Calculated properties

[MS2] GaInAsSb (11-20) (P3m1), 4.4 Å film: electron affinity = 3.7 eV
[GFN1-xTB (tight binding)] R8 Ge (R-3), neutral Ge vacancy (site 1 of 2), 32-atom cell: average DOS within approximately ±0.4 eV of the Fermi level = 0.268 states/eV per atom
[PBEsol] IrNi2CuPtAl5 (Cm): average distance between Cu and its 10 nearest neighbours = 2.568 angstrom, average distance between Pt and its 10 nearest neighbours = 2.603 angstrom
[vdW-DF-cx] MgZnO2 (010) (C2/m), 4.5 Å film: ionization potential (IP) = 4.0 eV
[HSE06] La4Sc3InO12 (P-1): theoretical electronic band gap = 6.0 eV
[PBE+D2] Ge3Sn3N8 (Pm) (remark: doubtful: it includes the strain energy of another functional's geometry): formation enthalpy = 0.1 eV/atom
[PET-OMat-S+D3(BJ) (machine-learned potential)] InGaAlN3 (Imm2), Cd substituting for In, 1 in 5: ΔE_sub = 1.8 eV
[PBE+D3(BJ)] 4H-SnS2, 2D sheet, 3 layers: ionization potential (IP) = 6.7 eV [experimental value: SnS2 (P-3m1): ionisation energy = 6.44 eV (single crystal, 300 K, slight surface contamination, possible band bending, XPS)]